Computed values

crystal  space group  system  theory  remark  result
Si dangling bond (backed by three O) with added H near the interface of SiO2 on Si(001) (model 3)  -  at a depth of 3.6 Å in amorphous SiO2 from interface 2  hybrid DFT (HSE06)  one site in one model; shallow levels aren't counted; a lower structure may be missing  stable charge across the gap of Si 0.00 e
HNMe2 adsorbed on bare GaN(10-10)  -  molecular adsorption, coverage 1.01 nm⁻²  RPBE-D3//r²SCAN+rVV10  not checked against measurements  adsorption energy (negative if bound) -1.76 eV
(001) face of silicon (2×1 structure, rest of the surface covered with H)  -  band of the umbrella of SiH3 bonded to Si (one mode per cell) at the reacting site after the step Si2H6(g) → Si2H5* + H* (at the two atoms of one dimer (bare Si and bare Si)), supercell cross-section 2.4 nm²  r²SCAN+rVV10  the product may have lower forms  harmonic wavenumber 865 cm-1; harmonic wavenumber with D in place of H 641 cm-1
NH2/NH-terminated β-Si3N4(0001) with 6.0 NH2 nm⁻² and 6.0 NH nm⁻²  -  N atom (in CH5InN; bonded to 2 H and In; accepting 2 H bonds from N) of the adsorbed product of the step N-InMe2* + NH3 → N-InMe(NH2)* + CH4 (earlier: InMe3 binds at N-H and loses Me as CH4), surface coverage 0.67 nm⁻²  HSE06 ΔSCF on r²SCAN+rVV10 geometries  its lab check passed, but had no case like this; the product may have lower forms  core-level N 1s binding energy (from the vacuum level of the adsorbate-free surface, calibrated to one measured line) 401.65 eV; core-level N 1s binding-energy shift (relative to the substrate's own line) 1.21 eV
B1 LaSe  -  at the r2SCAN equilibrium geometry  LAK + Boltzmann transport with a constant mean free path  the same calculation in r2SCAN missed its lab check; without dispersion, so weakly bound layers or chains may lie too far apart  ordinary weak-field Hall coefficient at 295 K (negative if electron-like) -2.77 ×10⁻¹⁰ m³/C
HfCp(NMe2)3 adsorbed on bare rutile SnO2(110)  -  molecular adsorption, coverage 0.78 nm⁻²  r²SCAN+rVV10  partly dissociated, with a bond stretched by over 18%; electrons probably enter the slab's conduction band, so it's sensitive to the cell and method; a lower structure may have been missed; at best metastable, as a reacted form is lower in r2SCAN+rVV10  shortest bond from adsorbate N to surface Sn 2.31 Å; shortest bond from adsorbate Hf to surface O 2.02 Å; shortest bond from adsorbate C to surface O 1.42 Å; largest change in Hf-C bond length on adsorption 1.513 Å; largest change in Hf-N bond length on adsorption 0.161 Å; largest change in C-C bond length on adsorption 0.093 Å
W(110) (clean surface)  -  reaction HfCp(NMe2)3 → C11H22HfN3* + H* (by C-H scission; HfCp(NMe2)3 = (cyclopentadienyl)tris(dimethylamido)hafnium) at a full inhibitor layer of 2,2,6,6-tetramethyl-3,5-heptanedione (enol) (bound by Hthd → C11H19O2* + ½ H2; 1.3 per nm²), less one molecule per cell,, simulation cell cross-section 1.48 nm²  r²SCAN+rVV10  not checked against measurements  transition-state energy (relative to the separated reactants) -2.35 eV; activation barrier (from the adsorbed state) 0.47 eV; shift of the transition-state energy by the inhibitor (inhibited less uninhibited surface, each at its best site) 0.86 eV; reaction energy (from the separated reactants to the adsorbed products) -3.70 eV
cubic TiN  Fm-3m  ledge along [010] on the (100)-oriented surface, unreconstructed, monatomic step, from vicinal (601), terrace width 12.6 Å  DFT (PBEsol)  -  lowering of the step energy by relaxation (per period) 512 meV; number of missing neighbours per period (within 2.53 Å, beyond the terraces') 2; step period 4.21 Å; step height 2.11 Å
0.50 ML O/Mo(110) in the (2×1) phase (3-fold hollow sites)  -  HfCl4 adsorbed, simulation cell cross-section 1.12 nm²  transition-state theory on optB88-vdW//r²SCAN+rVV10  not checked against measurements  Arrhenius activation energy of molecular desorption (250 °C) 2.09 eV; log10 of the rate constant of molecular desorption in s⁻¹ (150 °C) -8.1; log10 of the rate constant of molecular desorption in s⁻¹ (250 °C) -3.3; log10 of the rate constant of molecular desorption in s⁻¹ (350 °C) -0.1; log10 of the rate constant of molecular desorption in s⁻¹ (450 °C) 2.2
zinc-blende SiGe  -  bromine interstitial migration, an ordered alloy, path: the lowest for long-range travel, charge +1  DD-r²SCAN  a rival form or path lies close; an unconfirmed saddle; not checked against measurements  lowest principal value of the saddle's elastic dipole less the ground state's orientation average (positive if it expands the crystal) -4.0 eV; middle principal value of the saddle's elastic dipole less the ground state's orientation average (positive if it expands the crystal) 1.6 eV; highest principal value of the saddle's elastic dipole less the ground state's orientation average (positive if it expands the crystal) 8.6 eV
amorphous mixed oxide of indium, gallium and zinc in the atomic proportions 2:1:1  -  In atom (neighbours O at 2.12, 2.15, 2.23, 2.23, 2.24 and 2.33 Å; nearest metal Zn at 2.89 Å; 4.93 Å from the defect) at an O vacancy (charge +1; the missing O was bonded to 1 In, 1 Ga and 1 Zn; nearest metals Ga at 1.6 Å, In at 2.3 Å, Zn at 2.6 Å, Ga at 3.4 Å and Zn at 3.5 Å)  DFT (r2SCAN)  not checked against measurements; a learned potential made the glass; this method's Ga and In couplings were 30 to 70% too small in two measured radicals; the isotropic part lacks core polarization; this form is never the stable one in HSE06  isotropic ¹¹⁵In hyperfine coupling 64.9 MHz; principal ¹¹⁵In hyperfine value (smallest in size) 62.8 MHz; principal ¹¹⁵In hyperfine value (middle in size) 63.2 MHz; principal ¹¹⁵In hyperfine value (largest in size) 68.8 MHz
gaseous InMe2(OPh)⁺  -  doublet, cation of: dimethyl(phenoxo)indium  ωB97X-D3(BJ)  -  Hirshfeld charge on the In atom 0.76 e; least positive Hirshfeld charge on one methyl ligand -0.07 e; most positive Hirshfeld charge on one methyl ligand -0.05 e; Hirshfeld charge on the phenoxo ligand 0.35 e; Hirshfeld spin population on the In atom 0.01; Hirshfeld spin population on each methyl ligand 0
reaction Ir(acac)(CO)2(g) + 9/2 O2(g) → Ir(s) + 6 CO2(g) + CO(g) + 7/2 H2(g)  -  acac: acetylacetonate  RPBE//rev-vdW-DF2  this method missed its lab check, putting depositions too far uphill  electronic reaction energy -16.79 eV; reaction free energy with each gas at 1 bar (200 °C) -20.23 eV; reaction free energy with each gas at 1 bar (300 °C) -20.81 eV; reaction free energy with each gas at 1 bar (400 °C) -21.41 eV
amorphous InGaZnO4 (a-InGaZnO4)  -  Zn atom (bonded to 4 O; 3.45 Å from the defect) at interstitial H (charge -1; as a hydroxyl; nearest metals Ga at 2.6 Å, Zn at 2.6 Å, Zn at 2.7 Å, In at 3.0 Å and Ga at 3.2 Å)  DFT (r2SCAN)  such values missed their lab check; a learned potential made the glass; it may ionize in a larger cell; metals trap two of the electrons, and in HSE06 such forms are almost never as stable as charge +1; includes a lasting rearrangement of the glass  quadrupole coupling C_Q of ⁶⁷Zn 19.9 MHz; field-gradient asymmetry η 0.44
cubic InAs  F-43m  interstitial copper at an intrinsic stacking fault on the (111) plane, q = +1  HSE06 on r²SCAN geometries (VASP)  not checked against measurements; uncertain by about 0.005 eV from the potential step across the fault  segregation energy (on the lowest site in the fault, negative if bound, from the side of the polar fault on which the guest's energy is lower) 0.002 eV
hexagonal Ti2AlN  P63/mmc  V_Ti–H complex, H coordinated by 1 Al and 2 Ti  DFT (r2SCAN)  -  Bader charge of H -0.81 e; Bader volume of H 7.5 Å³